Calculations on Ir3Pt in P-6m2 with r²SCAN yield a DOS within ~0.2 eV of EF of 1.336 states/eV per atom and a ⟨vF⟩ of 4.309 10⁵ m/s.
Calculations on L12 Pt3Sn in Pm-3m with r2SCAN+SOC yield a DOS within ~0.2 eV of EF of 0.291 states/eV per atom and a ⟨vF⟩ of 2.679 10⁵ m/s.